DFT results

* a free-standing (-111) film of 6 cation layers cut from monoclinic (P21/c) Hf0.5Zr0.5O2, Hf and Zr in alternate planes, with 2 H2O taken up on each face, doped with 2 Gd for Hf and 1 O vacancy per 44 Å² cell, dopants in the second cation layer at the face with the higher vacuum level before doping: r2SCAN+rVV10 (remark: this method missed its lab check) segregation energy from the film's middle (negative if favorable) -0.252 eV per Gd
* vacuum-separated ZrO₂ (1̄11) slab containing 6 cation layers and constructed from the monoclinic structure (space group P21/c), bare, defects per 44 Å²: 2 Gd on Zr and 1 V_O, dopant position: cation layer 2 (surface = 1): r2SCAN on r2SCAN+rVV10 geometries (remark: the same calculation in r2SCAN+rVV10 missed its lab check; includes a move of the O vacancy to the surface) segregation energy from the film's middle (negative if favorable) -0.502 eV per Gd